{"compound": "monoclinic ZrO2", "space_group": "P21/c", "system": "Ta on Zr's site next to Y on Zr's site, charge +1, spin 1/2, about C1 symmetry, nucleus: Ta with 7 O at 1.91 to 2.23 Å, part of the defect, 3.71 Å from the atom with the most spin", "method": "hybrid DFT (HSE06)", "remark": "transition-metal guests' couplings missed their lab check; the PAW potential made test molecules' isotropic parts too large; the isotropic part lacks core polarization; in a test radical the isotropic part was over 25% off the all-electron value", "principal ¹⁸¹Ta HFCC (lowest in magnitude) [MHz]": -2.62, "A(¹⁸¹Ta) principal component (intermediate in magnitude) [MHz]": -3.09, "principal ¹⁸¹Ta hyperfine coupling constant (largest in magnitude) [MHz]": -3.35}
{"compound": "HfO2", "space_group": "Pca21", "system": "Mg on Hf's site next to Ta on Hf's site, charge -2, spin 1/2, about C1 symmetry, nucleus: Ta with 7 O at 1.94 to 2.40 Å, part of the defect and with the most spin", "method": "hybrid DFT (HSE06)", "remark": "transition-metal guests' couplings missed their lab check; much of the isotropic part may be the PAW potential's error; the PAW potential made test molecules' isotropic parts too large; the electron may be partly the host's own; the orbital term is left out, and may be large; the isotropic part lacks core polarization; in a test radical the isotropic part was over 25% off the all-electron value", "principal ¹⁸¹Ta HFCC (lowest in magnitude) [MHz]": -350, "A(¹⁸¹Ta) principal component (intermediate in magnitude) [MHz]": -375, "principal ¹⁸¹Ta hyperfine coupling constant (largest in magnitude) [MHz]": -579}